Calculated properties

HSE06 run on PdTeSe(010) surface (P21/m), 5.9 Å slab finished: DOS within ~0.2 eV of EF = 0.332 states/eV per atom
PBEsol run on Ca4PdIn(001) surface (C2/c), 11.2 Å slab finished: DOS within ~0.2 eV of EF = 0.658 states/eV per atom
HISS run on Sr2Cu3O5(100) surface (Cmmm), 7.8 Å slab finished: DOS within ~0.2 eV of EF = 0.332 states/eV per atom
r2SCAN+SOC run on TaW3Mo4(100) surface (Immm), 7.9 Å slab finished: DOS within ~0.2 eV of EF = 0.824 states/eV per atom
LDA run on Pt3Zn2 (P4/mmm), (110) surface, 6.0 Å film (remark: doubtful) finished: DOS within ~0.2 eV of EF = 0.581 states/eV per atom
PBEsol run on Ca3FeN3 (Cmcm), (110) surface, 12.8 Å film finished: DOS within ~0.2 eV of EF = 0.412 states/eV per atom, degree of spin polarisation around EF = -6.29 %, largest local magnetic moment (spin contribution) = 1.673 μB
PBEsol run on Sc4RuAg3(110) surface (P4/mmm), 9.2 Å slab finished: DOS within ~0.2 eV of EF = 0.902 states/eV per atom
TM run on Ca4Al2N(110) surface (I41/amd), 8.5 Å slab finished: DOS within ~0.2 eV of EF = 0.439 states/eV per atom
HSE06 run on ZrNiCuAl (F-43m) finished: DOS within ~0.2 eV of EF = 0.283 states/eV per atom, mean Fermi speed = 5.063 10⁵ m/s
vdW-DF-cx run on LuNiAl2(001) surface (Cmcm), 16.9 Å slab finished: DOS within ~0.2 eV of EF = 0.559 states/eV per atom
r2SCAN+SOC run on Ag8As (I4/mmm), (100) surface, 4.3 Å film (remark: doubtful) finished: DOS within ~0.2 eV of EF = 0.405 states/eV per atom
LDA run on TiCu2Al (Fm-3m), (110) surface, 8.4 Å film finished: DOS within ~0.2 eV of EF = 0.647 states/eV per atom
r2SCAN+SOC run on Hf3RuPd2 (P4/mmm) finished: DOS within ~0.2 eV of EF = 0.614 states/eV per atom
HSE06 run on Ba3Ge4(100) surface (Immm), 4.2 Å slab finished: DOS within ~0.2 eV of EF = 0.712 states/eV per atom
LDA run on AlB2-type ScB2(10-11) surface (P6/mmm), 8.5 Å slab finished: DOS within ~0.2 eV of EF = 0.334 states/eV per atom
HSE06 run on orthorhombic SrNbO3(100) surface, 8.5 Å slab finished: DOS within ~0.2 eV of EF = 0.283 states/eV per atom
PBEsol+SOC run on U2SbAsSe2(010) surface (P21/m), 8.0 Å slab finished: DOS within ~0.2 eV of EF = 1.861 states/eV per atom
LDA run on Pt6Zn8Al(10-11) surface (R-3), 11.7 Å slab finished: DOS within ~0.2 eV of EF = 0.355 states/eV per atom
r2SCAN run on Ca3Pd2Au, (110) thin film, thickness ≈ 7 Å, Cu substituted for the outermost Au finished: DOS within ~0.2 eV of EF = 0.314 states/eV per atom
GAM run on Sc3GaO(110) surface (Cmcm), 9.5 Å slab finished: DOS within ~0.2 eV of EF = 0.980 states/eV per atom
PBEsol run on DyTlSe2(11-20) surface (R-3m), 4.1 Å slab finished: DOS within ~0.2 eV of EF = 1.789 states/eV per atom, degree of spin polarisation around EF = -98.38 %, largest local magnetic moment (spin contribution) = 4.799 μB
PBEsol run on La3GaO(110) surface (P4/mmm), 10.7 Å slab finished: DOS within ~0.2 eV of EF = 0.907 states/eV per atom
HSE06 run on TiRh2, (010) thin film, thickness ≈ 8 Å, Ni substituted for the outermost Rh finished: DOS within ~0.2 eV of EF = 0.483 states/eV per atom
PBEsol run on MgZrCo2 (Fm-3m), (110) surface, 6.5 Å film finished: DOS within ~0.2 eV of EF = 0.840 states/eV per atom
r2SCAN run on GdPt2In (P63/mmc), (10-10) surface, 11.8 Å film finished: DOS within ~0.2 eV of EF = 0.467 states/eV per atom, degree of spin polarisation around EF = 5.48 %, largest local magnetic moment (spin contribution) = 6.884 μB
PBEsol run on CaLaZnIn, (110) film, about 8 Å thick, with Ba for the outermost Ca (remark: doubtful) finished: DOS within ~0.2 eV of EF = 0.702 states/eV per atom
r2SCAN+SOC run on YbPb(110) surface (P4/mmm), 7.5 Å slab (remark: doubtful) finished: DOS within ~0.2 eV of EF = 5.232 states/eV per atom
PBEsol+SOC run on IrRhCoAl3 (P4mm), (110) surface, 4.2 Å film (remark: doubtful) finished: DOS within ~0.2 eV of EF = 1.010 states/eV per atom
PBEsol run on Fe3Al2B2(110) surface (Cmmm), 14.2 Å slab finished: DOS within ~0.2 eV of EF = 0.690 states/eV per atom, degree of spin polarisation around EF = -1.14 %, largest local magnetic moment (spin contribution) = 1.472 μB
HISS run on TiSe(11-20) surface (P-6m2), 8.4 Å slab finished: DOS within ~0.2 eV of EF = 0.207 states/eV per atom
r2SCAN run on Pd2AuIn2, (100) thin film, ~11 Å thick, indexed on the ordered crystal's axes, outermost In replaced by Cu finished: DOS within ~0.2 eV of EF = 0.344 states/eV per atom
vdW-DF-cx run on Hf2O (Pnnm), (010) surface, 8.5 Å film finished: DOS within ~0.2 eV of EF = 0.986 states/eV per atom